{"compound": "2H-tantalum diselenide", "system": "As_Ta center, 1 out of 8", "method": "HSE06+D3(BJ)", "remark": "doubtful: it includes the strain energy of another functional's geometry", "substitution energy [eV]": 3.71}
{"compound": "La4P2SbSe", "space_group": "P2/m", "system": "P_i^0 center, 32 atoms per supercell, pure elements as reference", "method": "SOGGA", "remark": "doubtful: it includes the strain energy of another functional's geometry", "formation energy [eV]": 0.86}
{"compound": "epsilon-Al8Fe5", "method": "rMS-RPBEl", "density of states within about 0.4 eV of the Fermi level [states/eV per atom]": 0.380, "spin polarisation near the Fermi level [%]": -40.05, "largest spin moment on one atom [μB]": 1.996}
{"compound": "A15 Cr3Rh", "system": "Ru_Rh center, 1 out of 8", "method": "HSE", "density of states within about 0.4 eV of the Fermi level [states/eV per atom]": 0.916}
{"compound": "Ca-Pd-Pt-Al compound Ca2Pd3Pt3Al4", "space_group": "Cmmm", "method": "r²SCAN", "remark": "doubtful", "density of states within about 0.4 eV of the Fermi level [states/eV per atom]": 0.251}
{"compound": "platinum nickel silicide (PtNi2Si3)", "space_group": "R3m", "system": "Si_Pt^0 center, simulation box of 24 atoms", "method": "HSE", "density of states within about 0.4 eV of the Fermi level [states/eV per atom]": 0.276}
{"compound": "ordered Ga0.4Al0.6Sb(100) slab", "space_group": "I-4m2", "system": "thickness t = 8.7 Å", "method": "HISS", "calculated band gap [eV]": 1.49}
{"compound": "V-Fe compound V3Fe", "space_group": "Pm-3n", "system": "Cr_Fe center, 1 out of 8", "method": "GGA-PBEsol", "substitution energy [eV]": 0.87}